Calculated properties

α-quartz SiO2 [P3221], (0001) surface, 12.7 Å film | DFT (PBEsol) | EA 4.60 eV [experiment: SiO2 (phase not stated): electron affinity = 0.9 eV]
Hg2SeTe [P3m1, trigonal], (11-20) surface plane, 6.6 Å film | HSEsol | EA 4.02 eV
Ga2TeSe [R3m, rhombohedral], isolated sheet, 2 layers | DFT-LDA (remark: doubtful) | EA 4.23 eV
CuPt-type AlInP2, (11-20) surface plane, 6.1 Å film | HSE06@PBE | EA 4.58 eV
GaIn2As3 [P3m1, trigonal], (11-20) surface plane, 8.4 Å film | r2SCAN meta-GGA | EA 3.86 eV
silicon disulfide (SiS2), point defect Se_S in a sheet, 1 in 24 | DFT (PBEsol) | EA 3.92 eV
TiHgN2 [P3m1, trigonal], (11-20) surface plane, 5.1 Å film | DFT (PBE) | EA 3.31 eV
ZrHf3SSe7 [Cm, monoclinic], isolated sheet, 2 layers | PBE+D3(BJ) | EA 5.12 eV
SnPtS2Se2 [Pm], sheet, 2 layers | PBE+D3(BJ) (remark: doubtful) | EA 5.11 eV
hexagonal lanthanum chloride, (0001) surface plane, 4.4 Å film | HSE06@PBE | EA 2.02 eV
AlGaO3 [R-3, rhombohedral], (0001) surface plane, 13.3 Å film | HSE06@PBE | EA 2.37 eV
PbBr2 [Cmce], sheet, 3 layers | LAK | EA 4.06 eV